Compound  Case  Method  Si(central)–F(leaving) Wiberg index  IAO charge on the central Si atom [e]  net atomic charge of the leaving F from IAO population analysis [e]
first intermediate in the aqueous cleavage of the Si-F bond of Si(OH)3-F by water  4 further explicit waters, in pure water, associative path; at this point: adduct  ωB97M-V/SMD//B3LYP-D4  0.51  1.93  -0.65